perovskite cell of 8 SrZrO₃ units with 6 of its strontium atoms replaced by barium, one quasi-random cell, stress-free, space group P21/m
functional: r²SCAN+rVV10
remark: not checked against measurements; its symmetry isn't settled
O-projected weight of the valence band edge: 0.98
Zr contribution to the conduction band minimum: 0.87
O contribution to the conduction band minimum: 0.06
Ba contribution to the conduction band minimum: 0.05

a-Si₃N₄ slab terminated by NH₂ (4.3 nm⁻²) and NH (4.3 nm⁻²), reaction [C2H3O2]* + HfI4 → I* + [C2H3O2]HfI3 at a full inhibitor layer of acetic acid (bound by AcOH + NH2* → C2H3O2* + NH3; 4.3 per nm²), less one molecule per cell,, 1.16 nm² cell
functional: r²SCAN+rVV10
remark: one patch of a glass that a learned potential made; the slab has a lower form
d(Hf–O) of the reacting pair at the TS: 2.40 Å
d(I–Si) of the reacting pair at the TS: 3.08 Å
d(Hf–I) of the reacting pair at the TS: 2.86 Å
d(O–Si) of the reacting pair at the TS: 2.25 Å